DFT results

Calculations on a Ga atom (bonded to 5 O; 3.61 Å from the defect) at an O vacancy holding one H (charge -1; as H on metal; the missing O was bonded to 2 In and 2 Ga; nearest metals Ga at 1.9 Å, In at 2.1 Å, In at 2.2 Å, Ga at 2.3 Å and Ga at 3.6 Å) in amorphous In-Ga mixed oxide with a molar In-to-Ga ratio of 1:1 with r²SCAN (remark: such values missed their lab check; a learned potential made the glass; metals trap two of the electrons, and in HSE06 such forms are almost never as stable as charge +1) yield a ⁷¹Ga quadrupolar coupling constant C_Q of 18.2 MHz and an asymmetry parameter of the nuclear quadrupole interaction of 0.73.

Calculations on a Ga atom (bonded to 5 O; 3.51 Å from the defect) at interstitial H (charge -1; as a hydroxyl; nearest metals Zn at 2.5 Å, Ga at 2.5 Å, Ga at 2.6 Å, Ga at 2.6 Å and Ga at 2.8 Å) in amorphous Ga-Zn mixed oxide with a molar Ga-to-Zn ratio of 5:1 with LAK on r2SCAN geometries (remark: such values missed their lab check; a learned potential made the glass; metals trap two of the electrons) yield a ⁷¹Ga quadrupolar coupling constant C_Q of 17.7 MHz.

Calculations on a Ga atom (bonded to 5 O at 1.89 to 2.01 Å) in Ga$_2$O$_3$ (amorphous) (defect-free, melt-quenched sample 5) with LAK on r2SCAN geometries (remark: such values missed their lab check; a learned potential made the glass) yield a ⁷¹Ga quadrupolar coupling constant C_Q of 6.3 MHz.

With HSE06 on r2SCAN geometries, we obtain for a Ga atom (bonded to 4 O; to 5 O without the defect; 2.16 Å from the defect) at an O vacancy holding one H (charge +1; as H on metal; the missing O was bonded to 3 Ga; nearest metals Ga at 1.8 Å, Ga at 1.9 Å, Ga at 2.2 Å, Ga at 3.6 Å and Ga at 3.8 Å) in amorphous In-Ga mixed oxide with a molar In-to-Ga ratio of 1:5 (remark: such values missed their lab check; a learned potential made the glass) a ⁷¹Ga quadrupolar coupling constant C_Q of 12.5 MHz.